Relaxed structures from a DFT study of the reaction GeCl4(g) → GeCl3* + Cl* (dissociative adsorption) at the two atoms of one dimer (bare Ge and bare Ge) on otherwise Cl-covered Ge(001)-2×1

They can include metastable forms and reference structures, such as a clean host or a free molecule. Learned potentials proposed many of the starting structures, and made any amorphous part.

A slab (Cl14Ge112H32), relaxed in r2SCAN+rVV10 with the first 64 atoms held:
158
Lattice="16.001 0 0 0 16.001 0 0 0 30" pbc="T T F"
H 2 0.829 6
H 6 0.829 6
H 10.001 0.829 6
H 14.001 0.829 6
H 2 3.171 6
H 6 3.171 6
H 10.001 3.171 6
H 14.001 3.171 6
H 2 4.829 6
H 6 4.829 6
H 10.001 4.829 6
H 14.001 4.829 6
H 2 7.171 6
H 6 7.171 6
H 10.001 7.171 6
H 14.001 7.171 6
H 2 8.83 6
H 6 8.83 6
H 10.001 8.83 6
H 14.001 8.83 6
H 2 11.172 6
H 6 11.172 6
H 10.001 11.172 6
H 14.001 11.172 6
H 2 12.83 6
H 6 12.83 6
H 10.001 12.83 6
H 14.001 12.83 6
H 2 15.172 6
H 6 15.172 6
H 10.001 15.172 6
H 14.001 15.172 6
Ge 2 2 7
Ge 6 2 7
Ge 10.001 2 7
Ge 14.001 2 7
Ge 2 6 7
Ge 6 6 7
Ge 10.001 6 7
Ge 14.001 6 7
Ge 2 10.001 7
Ge 6 10.001 7
Ge 10.001 10.001 7
Ge 14.001 10.001 7
Ge 2 14.001 7
Ge 6 14.001 7
Ge 10.001 14.001 7
Ge 14.001 14.001 7
Ge 0 2 8.414
Ge 4 2 8.414
Ge 8.001 2 8.414
Ge 12.001 2 8.414
Ge 0 6 8.414
Ge 4 6 8.414
Ge 8.001 6 8.414
Ge 12.001 6 8.414
Ge 0 10.001 8.414
Ge 4 10.001 8.414
Ge 8.001 10.001 8.414
Ge 12.001 10.001 8.414
Ge 0 14.001 8.414
Ge 4 14.001 8.414
Ge 8.001 14.001 8.414
Ge 12.001 14.001 8.414
Ge 4.03 0 9.824
Ge 7.977 0 9.825
Ge 12.03 0 9.823
Ge 15.975 0 9.821
Ge 4.026 4.001 9.823
Ge 7.972 4 9.823
Ge 12.027 4.002 9.825
Ge 15.965 4.003 9.827
Ge 4.025 8 9.82
Ge 7.977 8.001 9.817
Ge 12.039 8 9.82
Ge 15.971 8.001 9.821
Ge 4.026 12 9.823
Ge 7.973 12.001 9.823
Ge 12.027 11.999 9.826
Ge 15.966 11.999 9.827
Ge 10.006 8.001 11.147
Ge 2.001 0 11.159
Ge 10.004 0 11.164
Ge 1.997 4 11.157
Ge 9.996 3.997 11.164
Ge 1.999 8.001 11.155
Ge 1.997 12.002 11.157
Ge 9.997 12.004 11.164
Ge 6.005 0 11.311
Ge 14.005 0 11.307
Ge 6.002 3.998 11.309
Ge 13.993 4.012 11.323
Ge 6.002 8.001 11.296
Ge 14.008 8 11.315
Ge 6.002 12.003 11.309
Ge 13.994 11.989 11.323
Ge 2.001 2 12.534
Ge 10.006 1.999 12.542
Ge 1.999 6.001 12.53
Ge 10.041 6.011 12.533
Ge 1.999 10.001 12.53
Ge 10.041 9.99 12.534
Ge 2.001 14.001 12.535
Ge 10.007 14.002 12.542
Ge 6.004 2.001 12.769
Ge 14.002 1.999 12.762
Ge 5.998 6.009 12.756
Ge 13.971 6.012 12.787
Ge 5.998 9.992 12.756
Ge 13.971 9.988 12.787
Ge 6.004 14.001 12.769
Ge 14.002 14.002 12.762
Ge 0.089 2.001 14.076
Ge 3.912 2 14.077
Ge 8.093 2.003 14.085
Ge 11.92 2.008 14.084
Ge 0.083 6.001 14.067
Ge 3.91 6 14.074
Ge 8.086 5.995 14.08
Ge 11.896 6.144 14.139
Ge 11.896 9.857 14.139
Ge 0.083 9.999 14.068
Ge 3.91 10.002 14.074
Ge 8.087 10.005 14.08
Ge 0.09 14 14.077
Ge 3.912 14.002 14.077
Ge 8.094 13.998 14.084
Ge 11.921 13.994 14.084
Ge 9.115 7.999 15.004
Ge 0.741 0 15.333
Ge 3.261 0 15.333
Ge 8.749 0 15.339
Ge 11.272 0.001 15.338
Ge 0.737 4.005 15.327
Ge 3.258 4 15.329
Ge 8.794 4.001 15.319
Ge 11.315 4.054 15.294
Ge 0.737 8 15.323
Ge 3.26 8.001 15.327
Ge 11.314 11.948 15.294
Ge 0.738 11.995 15.328
Ge 3.261 12.002 15.33
Ge 8.794 11.999 15.319
Ge 11.507 8.001 15.82
Cl 0.002 4.004 17.349
Cl 12.002 4.048 17.341
Cl 8.038 4.067 17.339
Cl 4.026 8.002 17.342
Cl 15.97 8 17.337
Cl 8.039 11.933 17.339
Cl 4.003 11.998 17.35
Cl 12.004 11.956 17.34
Cl 0.004 0.001 17.354
Cl 4.004 0.001 17.352
Cl 12.002 0.001 17.361
Cl 3.997 4.003 17.35
Cl 0.006 11.996 17.352
Cl 8.013 15.999 17.361

A slab (Cl18Ge113H32), relaxed in r2SCAN+rVV10 with the first 64 atoms held:
163
Lattice="16.001 0 0 0 16.001 0 0 0 30" pbc="T T F"
H 2 0.829 6
H 6 0.829 6
H 10.001 0.829 6
H 14.001 0.829 6
H 2 3.171 6
H 6 3.171 6
H 10.001 3.171 6
H 14.001 3.171 6
H 2 4.829 6
H 6 4.829 6
H 10.001 4.829 6
H 14.001 4.829 6
H 2 7.171 6
H 6 7.171 6
H 10.001 7.171 6
H 14.001 7.171 6
H 2 8.83 6
H 6 8.83 6
H 10.001 8.83 6
H 14.001 8.83 6
H 2 11.172 6
H 6 11.172 6
H 10.001 11.172 6
H 14.001 11.172 6
H 2 12.83 6
H 6 12.83 6
H 10.001 12.83 6
H 14.001 12.83 6
H 2 15.172 6
H 6 15.172 6
H 10.001 15.172 6
H 14.001 15.172 6
Ge 2 2 7
Ge 6 2 7
Ge 10.001 2 7
Ge 14.001 2 7
Ge 2 6 7
Ge 6 6 7
Ge 10.001 6 7
Ge 14.001 6 7
Ge 2 10.001 7
Ge 6 10.001 7
Ge 10.001 10.001 7
Ge 14.001 10.001 7
Ge 2 14.001 7
Ge 6 14.001 7
Ge 10.001 14.001 7
Ge 14.001 14.001 7
Ge 0 2 8.414
Ge 4 2 8.414
Ge 8.001 2 8.414
Ge 12.001 2 8.414
Ge 0 6 8.414
Ge 4 6 8.414
Ge 8.001 6 8.414
Ge 12.001 6 8.414
Ge 0 10.001 8.414
Ge 4 10.001 8.414
Ge 8.001 10.001 8.414
Ge 12.001 10.001 8.414
Ge 0 14.001 8.414
Ge 4 14.001 8.414
Ge 8.001 14.001 8.414
Ge 12.001 14.001 8.414
Ge 4.028 0 9.823
Ge 7.974 0 9.821
Ge 12.032 0 9.82
Ge 15.975 0 9.821
Ge 4.028 4.001 9.824
Ge 7.975 4.002 9.825
Ge 12.028 4.001 9.823
Ge 15.966 4.002 9.826
Ge 4.025 8 9.821
Ge 7.979 8.001 9.82
Ge 12.033 8 9.823
Ge 15.968 8.001 9.822
Ge 4.027 11.999 9.824
Ge 7.976 11.999 9.825
Ge 12.028 11.999 9.824
Ge 15.966 11.999 9.826
Ge 2 0 11.16
Ge 10.004 0 11.152
Ge 1.998 3.999 11.157
Ge 10.002 4.003 11.165
Ge 1.997 8.001 11.155
Ge 10.004 8.001 11.156
Ge 1.998 12.002 11.158
Ge 10.002 11.997 11.166
Ge 6.001 0 11.308
Ge 14.004 0 11.307
Ge 6.003 4.002 11.312
Ge 13.993 4.012 11.32
Ge 6.003 8.001 11.299
Ge 14.003 8 11.317
Ge 6.003 11.999 11.312
Ge 13.993 11.988 11.32
Ge 1.999 2 12.536
Ge 10.006 1.996 12.529
Ge 1.996 6.001 12.531
Ge 10.034 6.009 12.541
Ge 1.996 10.001 12.532
Ge 10.035 9.991 12.544
Ge 1.999 14 12.537
Ge 10.005 14.005 12.528
Ge 6.002 2.001 12.765
Ge 13.998 2.001 12.76
Ge 6.002 6.012 12.764
Ge 13.958 6.009 12.787
Ge 6.002 9.99 12.764
Ge 13.958 9.991 12.788
Ge 6.002 14.001 12.765
Ge 13.998 14 12.76
Ge 0.086 2 14.077
Ge 3.912 2 14.078
Ge 8.095 2 14.07
Ge 11.913 2.007 14.075
Ge 0.074 5.999 14.062
Ge 3.908 6.002 14.076
Ge 8.1 6.004 14.074
Ge 11.889 6.155 14.146
Ge 0.074 10.002 14.063
Ge 3.908 10 14.076
Ge 8.1 9.996 14.076
Ge 0.085 14 14.077
Ge 3.912 14.002 14.079
Ge 8.096 14.001 14.07
Ge 11.912 13.993 14.074
Ge 11.89 9.845 14.15
Ge 9.044 7.999 15.152
Ge 0.737 0 15.332
Ge 3.258 0 15.334
Ge 8.746 0 15.328
Ge 11.268 0 15.33
Ge 0.735 4.005 15.325
Ge 3.256 4.001 15.329
Ge 8.776 3.999 15.309
Ge 11.304 4.051 15.286
Ge 0.721 8 15.315
Ge 3.242 8.001 15.326
Ge 0.735 11.995 15.326
Ge 3.256 12.001 15.329
Ge 8.775 12.002 15.311
Ge 11.305 11.951 15.287
Ge 11.525 7.997 15.847
Cl 7.96 3.993 17.315
Cl 12.038 3.974 17.325
Cl 15.948 8 17.329
Cl 7.954 12.012 17.314
Cl 12.051 12.045 17.322
Cl 0.001 0 17.355
Cl 3.997 0 17.356
Cl 8.007 0 17.351
Cl 11.996 0.002 17.356
Cl 0.006 4.007 17.352
Cl 3.992 4.01 17.354
Cl 3.977 8 17.36
Cl 7.649 7.997 17.364
Cl 0.009 11.993 17.354
Cl 3.992 11.991 17.355
Cl 10.16 9.733 19.011
Cl 10.12 6.274 19.078
Ge 8.961 8.019 19.13
Cl 7.634 8.068 20.758

A slab (Cl18Ge113H32), relaxed in r2SCAN+rVV10 with the first 64 atoms held:
163
Lattice="16.001 0 0 0 16.001 0 0 0 30" pbc="T T F"
H 2 0.829 6
H 6 0.829 6
H 10.001 0.829 6
H 14.001 0.829 6
H 2 3.171 6
H 6 3.171 6
H 10.001 3.171 6
H 14.001 3.171 6
H 2 4.829 6
H 6 4.829 6
H 10.001 4.829 6
H 14.001 4.829 6
H 2 7.171 6
H 6 7.171 6
H 10.001 7.171 6
H 14.001 7.171 6
H 2 8.83 6
H 6 8.83 6
H 10.001 8.83 6
H 14.001 8.83 6
H 2 11.172 6
H 6 11.172 6
H 10.001 11.172 6
H 14.001 11.172 6
H 2 12.83 6
H 6 12.83 6
H 10.001 12.83 6
H 14.001 12.83 6
H 2 15.172 6
H 6 15.172 6
H 10.001 15.172 6
H 14.001 15.172 6
Ge 2 2 7
Ge 6 2 7
Ge 10.001 2 7
Ge 14.001 2 7
Ge 2 6 7
Ge 6 6 7
Ge 10.001 6 7
Ge 14.001 6 7
Ge 2 10.001 7
Ge 6 10.001 7
Ge 10.001 10.001 7
Ge 14.001 10.001 7
Ge 2 14.001 7
Ge 6 14.001 7
Ge 10.001 14.001 7
Ge 14.001 14.001 7
Ge 0 2 8.414
Ge 4 2 8.414
Ge 8.001 2 8.414
Ge 12.001 2 8.414
Ge 0 6 8.414
Ge 4 6 8.414
Ge 8.001 6 8.414
Ge 12.001 6 8.414
Ge 0 10.001 8.414
Ge 4 10.001 8.414
Ge 8.001 10.001 8.414
Ge 12.001 10.001 8.414
Ge 0 14.001 8.414
Ge 4 14.001 8.414
Ge 8.001 14.001 8.414
Ge 12.001 14.001 8.414
Ge 4.029 0 9.823
Ge 7.975 0 9.821
Ge 12.034 0.001 9.819
Ge 15.977 -0.001 9.821
Ge 4.027 4.001 9.824
Ge 7.971 4.001 9.822
Ge 12.027 4.002 9.825
Ge 15.967 4.002 9.825
Ge 4.026 8 9.822
Ge 7.977 8.001 9.82
Ge 12.036 8.001 9.823
Ge 15.97 8.001 9.821
Ge 4.026 11.999 9.824
Ge 7.972 12 9.824
Ge 12.027 11.997 9.826
Ge 15.966 11.999 9.827
Ge 2.002 -0.001 11.161
Ge 10.007 0.002 11.15
Ge 1.998 3.999 11.158
Ge 9.995 4 11.162
Ge 1.998 8 11.156
Ge 10.004 8.003 11.156
Ge 1.997 12.001 11.158
Ge 9.996 12.001 11.165
Ge 6.003 0.002 11.308
Ge 6.002 4.001 11.311
Ge 13.996 4.01 11.318
Ge 6.004 8 11.302
Ge 14.007 8.001 11.316
Ge 6.001 12 11.311
Ge 13.994 11.988 11.322
Ge 14.007 15.998 11.305
Ge 2.001 2 12.536
Ge 10.005 1.996 12.529
Ge 1.999 6 12.531
Ge 10.038 6.01 12.541
Ge 1.998 10 12.532
Ge 10.036 9.993 12.548
Ge 2.002 14 12.537
Ge 10.014 14.009 12.527
Ge 6.005 2.002 12.768
Ge 14.006 1.997 12.756
Ge 6.003 6.009 12.764
Ge 13.974 6.009 12.782
Ge 5.999 9.991 12.764
Ge 13.967 9.991 12.79
Ge 6.001 14.002 12.763
Ge 14.001 13.999 12.762
Ge 0.089 2 14.079
Ge 3.913 1.999 14.078
Ge 8.099 2.003 14.078
Ge 11.92 2.001 14.064
Ge 0.083 6 14.068
Ge 3.909 6.001 14.076
Ge 8.09 5.996 14.097
Ge 11.903 6.14 14.133
Ge 0.08 9.999 14.067
Ge 3.907 10 14.078
Ge 8.083 10.005 14.101
Ge 0.088 14 14.077
Ge 3.913 14.001 14.081
Ge 8.1 14.009 14.057
Ge 11.917 13.991 14.081
Ge 11.895 9.859 14.15
Ge 9.118 7.999 15.029
Ge 0.739 -0.001 15.333
Ge 3.261 0.001 15.335
Ge 8.75 0 15.33
Ge 11.272 0.001 15.33
Ge 0.74 4.004 15.329
Ge 3.26 4 15.33
Ge 8.808 3.994 15.322
Ge 11.332 4.043 15.279
Ge 0.731 8 15.325
Ge 3.256 8 15.334
Ge 0.735 11.995 15.327
Ge 3.256 12.001 15.333
Ge 8.778 12.023 15.312
Ge 11.306 11.952 15.307
Ge 11.523 7.989 15.819
Cl 8.047 4.021 17.342
Cl 12.088 3.969 17.3
Cl 4.026 7.999 17.347
Cl 15.939 7.997 17.332
Cl 12.029 11.996 17.341
Cl 7.912 12.106 17.289
Cl 3.998 0.002 17.356
Cl 8.01 0.01 17.35
Cl 12.004 0.003 17.353
Cl 0.018 4.007 17.356
Cl 4.001 4.004 17.351
Cl 0.002 11.989 17.351
Cl 3.979 11.995 17.36
Cl 0.003 15.999 17.354
Cl 9.473 9.553 18.676
Cl 10.203 6.251 19.258
Cl 12.728 8.624 19.434
Ge 10.685 8.232 19.816
Cl 10.273 8.539 21.865
